First-principles data

formula, symmetry, functional, remark, result
La2YCu3O6, C2/m, optB86b-vdW, doubtful, hole conductivity effective mass (directional harmonic mean) 1.960 m_0
YAg2CsCl6, R-3, DFT-PBEsol, doubtful, hole conductivity effective mass (directional harmonic mean) 2.989 m_0
Ca2Br3F, Pn-3m, DFT (r2SCAN), -, hole conductivity effective mass (directional harmonic mean) 0.724 m_0; highest phonon frequency at q = 0 for the cell used in the calculation 243.2 cm⁻¹
LaGe2NbO8, I-4m2, DFT-PBEsol, doubtful, hole conductivity effective mass (directional harmonic mean) 0.839 m_0